Q: What does r2SCAN+rVV10 give for trigonal Ga3AsTe2Br2 (space group P3m1)?
A: The density-of-states mass of the electrons is 0.29 mₑ, the electron mass in the lightest direction is 0.12 mₑ, the electrons' distance to the next band at their edge is 0.28 eV, the density-of-states mass of the holes is 1.46 mₑ, the hole mass in the lightest direction is 0.67 mₑ and the holes' distance to the next band at their edge is 0.00 eV.

Q: What does anisotropic Eliashberg theory in r2SCAN give for tetragonal Ti2TcB2 (space group P4/mbm)?
A: The superconducting temperature by anisotropic Eliashberg theory in r2SCAN is 0.0 K.

Q: What does GGA-PBEsol give for tetragonal SrSbH (space group P4/nmm)?
A: The volume is 24.9 Å³ per atom.

Task: estimate the r2SCAN meta-GGA result for monoclinic RaBaH3 (space group P21/m).
Answer: volume 24.6 Å³ per atom

Task: estimate the r2SCAN meta-GGA result for trigonal CaSn2(BO3)2 (space group P-3).
Answer: formation energy -2.37 eV per atom

Q: What does derived from G₀W₀@r2SCAN (with r2SCAN's spin-orbit coupling added) give for trigonal CsMg2BiH2 (space group P-3m1)?
A: The theoretical mismatch between 1.7 eV and the gap by G0W0 with spin-orbit coupling is 0.26 eV.

Task: estimate the r2SCAN, of the electrons alone result for rhombohedral Li2Sn2Te3 (space group R-3m).
Answer: refractive index 3.910 and birefringence 0.783

Task: estimate the DD-r2SCANH with spin-orbit coupling result for orthorhombic NaCaYSe3 (space group Imm2).
Answer: excess of the least direct gap over the band gap by DD-r2SCANH 0.46 eV